Calculated properties

compound & symmetry & case & method & result \\
\hline
Sr2FeTaO6 & - & (010) film, about 11 Å thick, with Se for the outermost O & GGA-PBEsol & average nearest-neighbor distance ⟨d$_{NN}$⟩ 2.091 Å; thickness between the outermost atoms 12.21 Å; shortest interatomic distance between a substituted site and the remainder of the film 2.243 Å \\
CrFeSi & F$\bar{4}$3m & (110) slab, d$_{slab}$ = 13.1 Å & r²SCAN & average nearest-neighbor distance ⟨d$_{NN}$⟩ 2.259 Å; height difference between the highest and lowest nuclei in the film 11.18 Å; closest atom–atom distance 2.191 Å \\
Pb$_{2}$SnS$_{3}$ & Pmmn & (010) slab, d$_{slab}$ = 6.2 Å & HSE & average nearest-neighbor distance ⟨d$_{NN}$⟩ 2.606 Å; height difference between the highest and lowest nuclei in the film 3.983 Å; closest atom–atom distance 2.494 Å \\
VHf3NbC5 & - & (010) film, about 9 Å thick (on the ordered crystal's own axes), with W for the outermost Nb & GGA-PBEsol & average nearest-neighbor distance ⟨d$_{NN}$⟩ 2.156 Å; thickness between the outermost atoms 6.880 Å; shortest interatomic distance between a substituted site and the remainder of the film 1.995 Å \\
W$_{2}$IrRh & I4/mmm & (100) slab, d$_{slab}$ = 9.7 Å & r²SCAN & average nearest-neighbor distance ⟨d$_{NN}$⟩ 2.669 Å; height difference between the highest and lowest nuclei in the film 7.691 Å; closest atom–atom distance 2.635 Å \\
HfTiSi & P4/nmm & (101) slab, d$_{slab}$ = 9.9 Å & r²SCAN & average nearest-neighbor distance ⟨d$_{NN}$⟩ 2.647 Å; height difference between the highest and lowest nuclei in the film 8.607 Å; closest atom–atom distance 2.568 Å \\
Ti$_{2}$Pd & - & (101) surface slab, about 12 Å thick, with bismuth in place of the outermost titanium & GGA-PBEsol & average nearest-neighbor distance ⟨d$_{NN}$⟩ 2.705 Å; thickness between the outermost atoms 11.36 Å; shortest interatomic distance between a substituted site and the remainder of the film 2.940 Å \\
Nb$_{5}$V & C2/m & (110) slab, d$_{slab}$ = 9.2 Å & r²SCAN & average nearest-neighbor distance ⟨d$_{NN}$⟩ 2.650 Å; height difference between the highest and lowest nuclei in the film 7.854 Å; closest atom–atom distance 2.589 Å \\
NpBr3 & P63/m & (0001) surface, 4.4 Å film & GGA-PBEsol & average nearest-neighbor distance ⟨d$_{NN}$⟩ 2.880 Å; height difference between the highest and lowest nuclei in the film 3.043 Å; closest atom–atom distance 2.880 Å \\
Ti5In & Cmmm & (100) surface, 8.2 Å film & r²SCAN & average nearest-neighbor distance ⟨d$_{NN}$⟩ 2.780 Å; height difference between the highest and lowest nuclei in the film 6.668 Å; closest atom–atom distance 2.738 Å \\
Sn5STe4 & R-3m & (11-20) surface, 6.6 Å film & GGA-PBEsol & average nearest-neighbor distance ⟨d$_{NN}$⟩ 2.792 Å; height difference between the highest and lowest nuclei in the film 4.424 Å; closest atom–atom distance 2.438 Å \\
Nb$_{3}$Au$_{2}$ & I4/mmm & (110) slab, d$_{slab}$ = 9.5 Å & r²SCAN & average nearest-neighbor distance ⟨d$_{NN}$⟩ 2.760 Å; height difference between the highest and lowest nuclei in the film 7.364 Å; closest atom–atom distance 2.695 Å \\